Simulation summary

1. orthorhombic IrNbSi [Pnma]: DFT (r2SCAN) (remark: without LO-TO splitting) highest zone-center phonon frequency 448 cm-1
2. AgC2N3 [P3121]: r2SCAN+rVV10 (remark: without LO-TO splitting) highest zone-center phonon frequency 2387 cm-1
3. cubic CdDy2S4 [Fd-3m]: r2SCAN+rVV10 (remark: without LO-TO splitting) highest zone-center phonon frequency 344 cm-1
4. NiAs-type ILa: r2SCAN+rVV10 (remark: without LO-TO splitting) highest zone-center phonon frequency 139 cm-1
5. cubic Hf3N4 [I-43d]: DFT (r2SCAN) (remark: without LO-TO splitting) highest zone-center phonon frequency 702 cm-1
6. monoclinic Ga5La3NbO14 [C2]: DFT (r2SCAN) (remark: without LO-TO splitting) highest zone-center phonon frequency 746 cm-1
7. KHg2(SO3)Cl3 [Cmc21]: r2SCAN+rVV10 (remark: without LO-TO splitting) highest zone-center phonon frequency 1214 cm-1
8. orthorhombic BaLaNbO6Sr [P222]: DFT (r2SCAN) (remark: has imaginary modes; without LO-TO splitting) highest zone-center phonon frequency 765 cm-1
9. cubic F6SnTi [Fm-3m]: DFT (r2SCAN) (remark: has imaginary modes; without LO-TO splitting) highest zone-center phonon frequency 615 cm-1
10. SrMnHfN3 [P21/m]: r2SCAN+U (remark: without LO-TO splitting) highest zone-center phonon frequency 704 cm-1
11. triclinic Dy2O14S2Te2Zn [P-1]: DFT (r2SCAN) (remark: without LO-TO splitting) highest zone-center phonon frequency 1166 cm-1
12. orthorhombic F6NaRb2Ti [Immm]: r2SCAN+U (remark: without LO-TO splitting) highest zone-center phonon frequency 526 cm-1
13. MnGe(BO3)2 [R-3]: r2SCAN+U (remark: without LO-TO splitting) highest zone-center phonon frequency 1245 cm-1
14. triclinic Ba2Cu2F12V [P-1]: r2SCAN+U (remark: without LO-TO splitting) highest zone-center phonon frequency 630 cm-1
15. Rb3TlCl6 [P21/c]: r2SCAN+rVV10 (remark: without LO-TO splitting) highest zone-center phonon frequency 268 cm-1
16. monoclinic AsFO4Th [C2/m]: DFT (r2SCAN) (remark: without LO-TO splitting) highest zone-center phonon frequency 911 cm-1
17. BiHP4O12 [P-1]: DFT (r2SCAN) (remark: without LO-TO splitting) highest zone-center phonon frequency 3320 cm-1
18. Sr3P14 [P21/c]: DFT (r2SCAN) (remark: without LO-TO splitting) highest zone-center phonon frequency 473 cm-1
19. CaCu2O3 [Pmmn]: DFT (r2SCAN) (remark: without LO-TO splitting) highest zone-center phonon frequency 648 cm-1
20. orthorhombic B2CoW2 [Immm]: DFT (r2SCAN) (remark: without LO-TO splitting) highest zone-center phonon frequency 652 cm-1
21. triclinic O13Pb4Ta2Zr2 [P1]: DFT (r2SCAN) (remark: without LO-TO splitting) highest zone-center phonon frequency 861 cm-1
22. O2V(M1): r2SCAN+U (remark: without LO-TO splitting) highest zone-center phonon frequency 820 cm-1; vs experiment: highest zone-centre phonon 710 cm⁻¹ (low-temperature phase, infrared-active, E perpendicular to a_m, infrared spectroscopy)
23. L1₁-ordered CuPt: DFT (r2SCAN) (remark: without LO-TO splitting) highest zone-center phonon frequency 240 cm-1
24. tetragonal MnO4Pt [I41md]: r2SCAN+U (remark: has imaginary modes; without LO-TO splitting) highest zone-center phonon frequency 807 cm-1
25. monoclinic BaS4Sn3 [Pm]: r2SCAN+rVV10 (remark: without LO-TO splitting) highest zone-center phonon frequency 318 cm-1
26. orthorhombic NbO5V [Pnma]: DFT (r2SCAN) (remark: has imaginary modes; without LO-TO splitting) highest zone-center phonon frequency 1046 cm-1
27. monoclinic O9Sr3Ti2V [C2/m]: r2SCAN+U (remark: without LO-TO splitting) highest zone-center phonon frequency 829 cm-1
28. hexagonal Co6DyGe6 [P6/mmm]: DFT (r2SCAN) (remark: has imaginary modes; without LO-TO splitting) highest zone-center phonon frequency 347 cm-1
29. orthorhombic AgRbSe3U [Cmcm]: r2SCAN+rVV10 (remark: without LO-TO splitting) highest zone-center phonon frequency 192 cm-1
30. Y3BeCrS7 [P63]: DFT (r2SCAN) (remark: without LO-TO splitting) highest zone-center phonon frequency 542 cm-1
31. Rb3ZnBr5 [Pnma]: r2SCAN+rVV10 (remark: without LO-TO splitting) highest zone-center phonon frequency 239 cm-1
32. orthorhombic Al2N3Y [Cmc21]: DFT (r2SCAN) (remark: without LO-TO splitting) highest zone-center phonon frequency 757 cm-1